At the HSE06 ΔSCF on r2SCAN geometries level, the C_O-Ta_Hf complex in monoclinic HfO2 (charge +3, on the O site with 3 Hf at 2.04 to 2.14 Å, atom: C with 2 O at 1.52 Å, 1 Ta at 2.03 Å and 2 Hf at 2.37 to 2.80 Å, part of the defect) (remark: such values missed their lab check) shows a core-level C 1s binding-energy shift (relative to interstitial C at charge +4) of -5.72 eV.
At the HSE06 ΔSCF on r2SCAN+rVV10 geometries level, a C atom (bonded to 3 H and N; one of 4 alike) of intact adsorbed Hf(NEtMe)4 on (2×1)-reconstructed Si(100) surface with one Si–OH and one Si–H per dimer, all Si–OH on the same side of the row (at a coverage of 0.42/nm²) (remark: not checked against measurements; the surface is metastable, as it has a lower form; at best metastable, as a reacted form is lower) shows a core-level C 1s binding-energy shift (relative to C bonded to 3 H and N in gaseous Hf(NEtMe)4, a mean over 4 such atoms) of -1.01 eV.
According to r2SCAN ΔSCF on HSE06 geometries, an added C atom (bonded to 1 N at 1.56 Å and 3 C at 1.63 to 1.71 Å; 2.3 Å into the 4H-SiC from the interface) at C on Si's site (charge 0; 2.3 Å into the 4H-SiC from the interface) in a stack of nitrided SiO2 on 4H-SiC(11-20) (remark: atoms' shifts narrowly missed their lab check; one small model of the interface) has a core-level C 1s binding-energy shift (relative to the mean line inside the 4H-SiC without the defect) of 4.23 eV.
At the HSE06 ΔSCF on r2SCAN+rVV10 geometries level, a C atom (in a molecule with no bond to the surface; bonded to 3 F and C; one of 2 alike) of intact adsorbed hexafluoroacetylacetone (enol) on (0001)-oriented α-Al2O3 with its surface hydroxylated to 15.3 bridging OH per nm² (at a coverage of 0.73/nm²) (remark: not checked against measurements; at best metastable, as a reacted form is lower; less sure, as electrons probably drifted into a level that the hole pulls down) shows a core-level C 1s binding-energy shift (relative to C bonded to 3 F and C in gaseous Hhfac, a mean over 2 such atoms) of -1.16 eV.
According to PBEsol ΔSCF on r2SCAN+rVV10 geometries, a C atom (in C2H8NSi; bonded to 3 H and N; one of 2 alike) of the adsorbed product of the step O-SiH(NMe2)2* → O-SiH2(NMe2)* + MeN=CH2 (earlier: SiH(NMe2)3 binds at O-H and loses NMe2 as HNMe2) on amorphous SiO2 with 4.1 OH groups/nm² (at a coverage of 0.69/nm²) (remark: not checked against measurements; one small patch, and a learned potential made the glass; the surface is metastable, as it has a lower form; the product may have lower forms) has a core-level C 1s binding-energy shift (relative to C bonded to 3 H and N in gaseous SiH(NMe2)3) of 0.21 eV.
At the HSE06 ΔSCF on r2SCAN+rVV10 geometries level, a C atom (bonded to H and 2 O, and to N of the surface) of intact adsorbed HCOOH on clean GaN(10-10) slab (at a coverage of 1.01/nm²) (remark: not checked against measurements; at best metastable, as a reacted form is lower) shows a core-level C 1s binding-energy shift (relative to C bonded to H and 2 O in gaseous HCOOH) of -3.28 eV.
At the HSE06 ΔSCF on r2SCAN+rVV10 geometries level, a C atom (bonded to H and 2 C) of intact adsorbed hexafluoroacetylacetone (enol) on clean InP(110) slab (at a coverage of 0.68/nm²) (remark: not checked against measurements) shows a core-level C 1s binding-energy shift (relative to C bonded to H and 2 C in gaseous Hhfac) of -2.76 eV.
According to PBEsol ΔSCF on r2SCAN+rVV10 geometries, a C atom (in C12H30N4W; bonded to N and 3 C; one of 2 alike) of reacted W(NtBu)2(NMe2)2 (split into C10H24N3W (on N and Ta) and C2H6N (on Ta)) on bare cubic TaN(100), distorted (coverage 0.65 per nm²) (remark: not checked against measurements; the thin slab distorts; the surface is metastable, as it has a lower form; the slab is probably too thin, so it may be 0.4 eV off; other products may be lower; the hole is probably overscreened in this small cell) has a core-level C 1s binding-energy shift (relative to C bonded to N and 3 C in gaseous W(NtBu)2(NMe2)2, after adding the adsorbate-free surface's work function) of -0.95 eV.
At the RPBE ΔSCF on r2SCAN+rVV10 geometries level, a C atom (bonded to 3 H and Al; one of 2 alike) of intact adsorbed AlMe2Cl on (111)-oriented TiN with one NH on every N site of the next growth layer (at a coverage of 1.08/nm²) (remark: not checked against measurements; an idealized termination; a bond of the surface opens; the hole is probably overscreened in this small cell) shows a core-level C 1s binding-energy shift (relative to C bonded to 3 H and Al in gaseous AlMe2Cl, after adding the adsorbate-free surface's work function) of -3.91 eV.
At the r2SCAN ΔSCF on r2SCAN+rVV10 geometries level, a C atom (in C3H9Si; bonded to 3 H and Si; C-Si 1.85 Å) of reacted SiMe3Cl (split into C3H9Si (on O) and Cl (on Y)) on Y2O3(111) (bixbyite, fluorinated, bridging F at 3.1 nm⁻²) (at a coverage of 0.52/nm²) (remark: not checked against measurements; other products may be lower) shows a core-level C 1s binding-energy shift (relative to C bonded to 3 H and Si in gaseous SiMe3Cl) of -1.18 eV, an initial-state part of the C 1s shift (relative to C bonded to 3 H and Si in gaseous SiMe3Cl) of -0.20 eV and a final-state (screening) part of the C 1s shift (relative to C bonded to 3 H and Si in gaseous SiMe3Cl) of -0.98 eV.
According to PBEsol ΔSCF on r2SCAN geometries, Be on C's site in 4H-SiC [P63mc] (4H polytype, charge +2, on the C site with 4 Si at 1.89 Å, atom: C with 1 Be at 1.84 Å and 4 Si at 1.89 to 1.93 Å, 1.8 Å from the defect) (remark: such values missed their lab check) has a core-level C 1s binding-energy shift (relative to the same site in the perfect crystal) of 1.33 eV and a core-level C 1s binding-energy shift (relative to the mean over C's sites in the perfect crystal) of 1.30 eV.
At the r2SCAN ΔSCF on r2SCAN+rVV10 geometries level, a C atom (in CHO2; bonded to H and 2 O) of reacted HCOOH (split into CHO2 (on In) and H (on O)) on (111) facet of In2O3 in the bixbyite structure, hydroxylated to 3.4 bridging OH per nm² (at a coverage of 0.56/nm²) (remark: not checked against measurements; other products may be lower; less sure, as electrons probably drifted into a level that the hole pulls down) shows a core-level C 1s binding-energy shift (relative to C bonded to H and 2 O in gaseous HCOOH) of -2.67 eV and a final-state (screening) part of the C 1s shift (relative to C bonded to H and 2 O in gaseous HCOOH) of -2.24 eV.
At the PBEsol ΔSCF on r2SCAN+rVV10 geometries level, a C atom (in C8H24N4Ta; bonded to 3 H and N; one of 8 alike) of the adsorbed product of the step O-H* + Ta(NMe2)5 → O-Ta(NMe2)4* + HNMe2 on hydroxylated monoclinic ZrO2(001), with 7.5 bridging OH per nm² (coverage 0.93 per nm²) (remark: not checked against measurements; the product may have lower forms) shows a core-level C 1s binding-energy shift (relative to C bonded to 3 H and N in gaseous Ta(NMe2)5) of -0.39 eV.
At the PBEsol ΔSCF on r2SCAN+rVV10 geometries level, a C atom (in CH3; bonded to 3 H, and to Si of the surface; one of 2 alike) of reacted AlMe2(OiPr) (split into Al (on N), 2 × CH3 (on Si) and C3H7O (on Si)) on bare β-Si3N4 (0001) surface (at a coverage of 0.67/nm²) (remark: not checked against measurements; the surface is metastable, as it has a lower form; other products may be lower) shows a core-level C 1s binding-energy shift (relative to C bonded to 3 H and Al in gaseous AlMe2(OiPr)) of -0.12 eV.
According to HSE06 ΔSCF on r2SCAN+rVV10 geometries, a C atom (bonded to H and 2 C; one of 5 alike) of intact adsorbed aniline on clean (101) face of TiO2 in the anatase structure (at a coverage of 0.86/nm²) (remark: not checked against measurements) has a core-level C 1s binding-energy shift (relative to C bonded to H and 2 C in gaseous aniline, a mean over 5 such atoms) of 0.15 eV.
According to r2SCAN ΔSCF on r2SCAN+rVV10 geometries, a C atom (bonded to H, 2 C and Hf, and to Mo of the surface) of intact adsorbed HfCp(NMe2)3 on Mo(110) (clean surface) (at a coverage of 0.89/nm²) (remark: not checked against measurements; partly dissociated, with a bond stretched by over 18%) has a core-level C 1s binding-energy shift (relative to C bonded to H, 2 C and Hf in gaseous HfCp(NMe2)3, after adding the adsorbate-free surface's work function) of -1.30 eV, an initial-state part of the C 1s shift (relative to C bonded to H, 2 C and Hf in gaseous HfCp(NMe2)3, after adding the adsorbate-free surface's work function) of 1.29 eV and a final-state (screening) part of the C 1s shift (relative to C bonded to H, 2 C and Hf in gaseous HfCp(NMe2)3, after adding the adsorbate-free surface's work function) of -2.59 eV.
At the r2SCAN ΔSCF on r2SCAN+rVV10 geometries level, a C atom (bonded to 3 H and S; one of 2 alike) of intact adsorbed Me2S2 on bare Cu(111) (coverage 1.14 per nm²) (remark: not checked against measurements; at best metastable, as a reacted form is lower) shows a core-level C 1s binding-energy shift (relative to C bonded to 3 H and S in gaseous Me2S2, after adding the adsorbate-free surface's work function) of -0.70 eV, an initial-state part of the C 1s shift (relative to C bonded to 3 H and S in gaseous Me2S2, after adding the adsorbate-free surface's work function) of 1.64 eV and a final-state (screening) part of the C 1s shift (relative to C bonded to 3 H and S in gaseous Me2S2, after adding the adsorbate-free surface's work function) of -2.34 eV.
According to HSE06 ΔSCF on r2SCAN+rVV10 geometries, a C atom (bonded to 3 H and C) of intact adsorbed EtOH on bare Si0.5Ge0.5(100) slab with surface dimers buckled in a p(2 × 2) pattern (at a coverage of 0.82/nm²) (remark: not checked against measurements; one random arrangement of the alloy) has a core-level C 1s binding-energy shift (relative to C bonded to 3 H and C in gaseous EtOH) of -0.01 eV.
According to RPBE ΔSCF on r2SCAN+rVV10 geometries, a C atom (bonded to 3 F and C; one of 2 alike) of intact adsorbed hexafluoroacetylacetone (enol) on Pd(111) (clean surface) (at a coverage of 0.95/nm²) (remark: not checked against measurements) has a core-level C 1s binding-energy shift (relative to C bonded to 3 F and C in gaseous Hhfac, a mean over 2 such atoms, after adding the adsorbate-free surface's work function) of -2.51 eV.
At the r2SCAN ΔSCF on r2SCAN+rVV10 geometries level, a C atom (in C4H13NSi2; bonded to 3 H and Si; one of 4 alike) of reacted SiMe3(NHSiMe3) (split into C4H13NSi2 (on Rh) and 2 × CH3 (on Rh)) on Rh(111) (clean surface) (at a coverage of 1.01/nm²) (remark: not checked against measurements; other products may be lower; the hole is probably overscreened in this small cell) shows a core-level C 1s binding-energy shift (relative to C bonded to 3 H and Si in gaseous SiMe3(NHSiMe3), after adding the adsorbate-free surface's work function) of -0.17 eV.
According to RPBE ΔSCF on r2SCAN+rVV10 geometries, a C atom (in C9H15Pt; bonded to H, 2 C and Pt, and to Pt of the surface; one of 2 alike) of the adsorbed product of the step Pt(MeCp)Me3 → C9H15Pt* + H* (Pt(MeCp)Me3 dissociates at a C-H bond of the ring's methyl) on bare Pt(111) (coverage 0.94 per nm²) (remark: not checked against measurements; the program warned about the relaxation's electronic state; the product may have lower forms) has a core-level C 1s binding-energy shift (relative to C bonded to H, 2 C and Pt in gaseous Pt(MeCp)Me3, C-C 1.43 Å, C-Pt 2.33 Å, after adding the adsorbate-free surface's work function) of 0.09 eV.
According to HSE06 ΔSCF on r2SCAN+rVV10 geometries, a C atom (in C9H24HfN3; bonded to 3 H and N; one of 3 alike) of the adsorbed product of the step Ge-H* + Hf(NEtMe)4 → Ge-Hf(NEtMe)3* + HNEtMe on Ge(100)-(2×1), with one H on each dimer atom (coverage 0.78 per nm²) (remark: not checked against measurements; the product may have lower forms) has a core-level C 1s binding-energy shift (relative to C bonded to 3 H and N in gaseous Hf(NEtMe)4, a mean over 4 such atoms) of -0.65 eV.
According to PBEsol ΔSCF on r2SCAN+rVV10 geometries, a C atom (bonded to 2 H, and to 2 Si and Ti of the surface) of intact adsorbed CH2 on clean C54 TiSi2(001) surface (at a coverage of 0.64/nm²) (remark: not checked against measurements; the thin slab distorts; the surface is metastable, as it has a lower form) has a core-level C 1s binding-energy shift (relative to C bonded to 4 H in gaseous CH4, after adding the adsorbate-free surface's work function) of -2.52 eV.
At the PBEsol ΔSCF on r2SCAN+rVV10 geometries level, a C atom (in CH3; bonded to 3 H, and to 3 W of the surface) of the adsorbed product of the step SiMe3* → SiMe2* + Me* (earlier: SiMe3(NMe2) dissociates at its bond to NMe2) on W(110) (clean surface) (at a coverage of 0.88/nm²) (remark: not checked against measurements; the product may have lower forms) shows a core-level C 1s binding-energy shift (relative to C bonded to 3 H and Si in gaseous SiMe3(NMe2), after adding the adsorbate-free surface's work function) of -0.19 eV.